Within rev-vdW-DF2, neutral antisite tantalum on the niobium sublattice in TaNbMo6 (P4/mmm) (32-atom cell, chemical potentials of the pure elements) (remark: doubtful: it includes the strain energy of another functional's geometry) is found to have a defect formation enthalpy ΔH_f of -0.1 eV.
Neutral antisite sulfur on the nickel sublattice in FeCoNi4S8 (I-4m2) (28-atom cell, chemical potentials of the pure elements) was studied in DFT-PBEsol, where its defect formation enthalpy ΔH_f equals 2.7 eV.
A neutral ruthenium monovacancy in MgRuAs (Pnma) (24-atom cell, chemical potentials of the pure elements) was studied in DFT-r2SCAN, where its defect formation enthalpy ΔH_f equals 0.7 eV.
Within MACE-MPA-0 (machine-learned potential), a neutral indium monovacancy (site 3 of 3) in a sheet of In7GaSe8 (32-atom cell, chemical potentials of the pure elements) is found to have a defect formation enthalpy ΔH_f of 1.9 eV.
Within DFT-r2SCAN, neutral antisite magnesium on the gold sublattice in MgScAu2 (Fm-3m) (64-atom cell, chemical potentials of the pure elements) (remark: doubtful) is found to have a defect formation enthalpy ΔH_f of 1.2 eV.
A neutral yttrium monovacancy in CsRbY2Se4 (P-6m2) (32-atom cell, chemical potentials of the pure elements) was studied in MACE-MPA-0 (machine-learned potential), where its defect formation enthalpy ΔH_f equals 7.7 eV.
Within MACE-MPA-0 (machine-learned potential), a neutral Co vacancy (site 5 of 5) in Co7Ni5 (Pmm2) (36-atom cell, Co-rich) is found to have a defect formation enthalpy ΔH_f of 1.7 eV.
Within WC, a neutral tungsten monovacancy in Y3WO7 (C222_1) (44-atom cell, chemical potentials of the pure elements) (remark: doubtful: it includes the strain energy of another functional's geometry) is found to have a defect formation enthalpy ΔH_f of 5.7 eV.
A neutral Zr interstitial in Zr2Sn (I4/mmm) (27-atom cell, Sn-rich) was studied in DFT-HSE06 (remark: doubtful: it includes the strain energy of another functional's geometry), where its defect formation enthalpy ΔH_f equals 6.1 eV.
Within DFT-r2SCAN, a neutral Sn interstitial in K2SnSe3 (P-1) (36-atom cell, from the pure elements) is found to have a defect formation enthalpy ΔH_f of 1.0 eV.
Within DFT-r2SCAN, a neutral P vacancy (site 1 of 5) in InGa5P5As (Cm) (36-atom cell, from the pure elements) is found to have a defect formation enthalpy ΔH_f of 2.0 eV.
Within DFT-HSE06, a neutral Mg vacancy (site 2 of 3) in Mg3Zr2Ga3 (Pmmm) (32-atom cell, from the pure elements) (remark: doubtful: it includes the strain energy of another functional's geometry) is found to have a defect formation enthalpy ΔH_f of 1.3 eV.